DFT results

GGA-PBEsol predicts that a neutral Zn vacancy defect (VZn) (14-fold site) in orthorhombic TiAu₂Zn₂ (space group #63) (30-atom cell) has an average DOS within approximately ±0.4 eV of the Fermi level of 0.504 states/eV per atom.